1. (010)-oriented monoclinic Bi4STe5 surface (#8): r2SCAN+rVV10 specific surface energy 0.57 J m⁻²
2. FeZn2 (P4/mmm), (110) surface: DFT (r2SCAN) specific surface energy 1.31 J m⁻²